Computed values

Q: What does r2SCAN give for the (102) facet of Gd$_2$AgIn$_3$ intermetallic (#25)?
A: The surface energy is 0.92 J/m^2.

Q: What does r2SCAN+rVV10 give for the (10$\bar{1}$) facet of Pd$_5$Se$_4$ (palladium selenide) (#14)?
A: The surface energy is 0.97 J/m^2.

Task: estimate the r2SCAN result for the (101) facet of CuCdAlTe$_3$ (copper cadmium aluminum telluride) (#9).
Answer: surface energy 0.33 J/m^2

Task: estimate the r2SCAN result for the (321) surface of Co9Si4B2 (I-42m).
Answer: surface energy 2.45 J/m^2

Task: estimate the r2SCAN result for a (210) slab of antiperovskite Y₃SnC.
Answer: surface energy 1.40 J/m^2

Task: estimate the r2SCAN result for the (111) facet of Hf$_4$NiRh intermetallic (#216) (ISPIN = 1).
Answer: surface energy 2.07 J/m^2

Q: What does r2SCAN give for the (010) surface of HoNi5Ga7 (Imm2) (no spin)?
A: The surface energy is 1.39 J/m^2.

Q: What does r2SCAN+U give for the (110) facet of AsMo$_{15}$O$_{48}$Y$_{16}$ (#2) (remark: may be polar)?
A: The surface energy is 1.67 J/m^2.

Task: estimate the r2SCAN result for the (10$\bar{1}$0) facet of CaNi$_2$Zn$_3$ intermetallic (#191) (ISPIN = 1).
Answer: surface energy 1.29 J/m^2

Q: What does r2SCAN give for the (100) facet of LaGd$_3$Ta$_{12}$O$_{36}$ (lanthanum gadolinium tantalum oxide) (#8)?
A: The surface energy is 1.19 J/m^2.

Q: What does r2SCAN give for the (110) facet of Cu3Au-type Pt$_3$Sc?
A: The surface energy is 2.15 J/m^2.

Task: estimate the r2SCAN result for the (100) facet of cubic spinel Al$_2$S$_4$Zn (another cut of the same face) (remark: may be polar).
Answer: surface energy 0.87 J/m^2

Task: estimate the r2SCAN result for the (221) facet of CaIn intermetallic (#221) (remark: perhaps lowered by a distortion).
Answer: surface energy 0.78 J/m^2

Q: What does r2SCAN+rVV10 give for the (01-15) surface of Pd4Zn (R-3m)?
A: The surface energy is 1.71 J/m^2.

Task: estimate the r2SCAN+rVV10 result for the (001) facet of Ag$_{16}$FeS$_{24}$Sn$_7$Te$_8$Zn$_8$ (#8).
Answer: surface energy 0.51 J/m^2

Task: estimate the r2SCAN result for the (110) facet of Cd$_7$Hg$_{16}$Mg$_8$S$_{32}$Zn (#121).
Answer: surface energy 0.40 J/m^2

Q: What does r2SCAN+rVV10 give for the (331) facet of MgRh$_2$Ge (magnesium rhodium germanide) (#225)?
A: The surface energy is 1.75 J/m^2.

Task: estimate the r2SCAN result for the (02$\bar{2}$1) facet of Sc$_4$AgZn$_3$ intermetallic (#166).
Answer: surface energy 1.52 J/m^2

Q: What does r2SCAN give for the (211) facet of pyrochlore Hf$_2$La$_2$O$_7$?
A: The surface energy is 1.85 J/m^2.

Q: What does r2SCAN+rVV10 give for the (40$\bar{1}$) facet of Au$_2$TlSb$_2$ (gold thallium antimonide) (#12)?
A: The surface energy is 0.50 J/m^2.

Task: estimate the r2SCAN+rVV10 result for the (103) facet of TaCu intermetallic (#129).
Answer: surface energy 2.61 J/m^2

Task: estimate the r2SCAN result for the (11-1) surface of Cu2InAlSe2S2 (C2).
Answer: surface energy 0.46 J/m^2

Task: estimate the r2SCAN result for the (110) facet of Al$_2$GeS (#122).
Answer: surface energy 0.77 J/m^2

Q: What does r2SCAN+rVV10 give for the (001) facet of AgAlSe$_4$Si (#82) (another cut of the same face) (remark: may be polar)?
A: The surface energy is 0.69 J/m^2.

Q: What does r2SCAN give for the (10$\bar{1}$) facet of AlCu$_8$In$_7$S$_8$Se$_8$ (#5)?
A: The surface energy is 0.53 J/m^2.

Task: estimate the r2SCAN result for the (110) surface of Ba2Lu2O5 (Pbam).
Answer: surface energy 0.81 J/m^2

Q: What does r2SCAN give for the (100) facet of Ga$_8$Mg$_3$N$_{16}$PbSn$_4$ (#119)?
A: The surface energy is 1.20 J/m^2.

Q: What does r2SCAN give for the (100) facet of B$_2$GeO$_8$Sm$_2$ (#60)?
A: The surface energy is 1.06 J/m^2.

Task: estimate the r2SCAN+rVV10 result for the (010) facet of AsGe$_3$KP$_2$ (#26).
Answer: surface energy 0.42 J/m^2

Q: What does r2SCAN give for the (105) surface of PrEu2 (I4/mmm)?
A: The surface energy is 0.62 J/m^2.

Task: estimate the r2SCAN+rVV10 result for the (011) facet of CsHgScTe$_3$ (cesium mercury scandium telluride) (#63).
Answer: surface energy 0.37 J/m^2

Task: estimate the r2SCAN result for the (216) facet of La$_2$ZrO$_5$ (lanthanum zirconium oxide) (#62).
Answer: surface energy 0.96 J/m^2